Calculated properties

RbK₃N₄F₂ in Cm by AM05 (remark: doubtful: it includes the strain energy of another functional's geometry) -> enthalpy of mixing ΔH$_{mix}$ from the C2/m end members K$_2$N$_2$F and Rb$_2$N$_2$F 3.1 meV/atom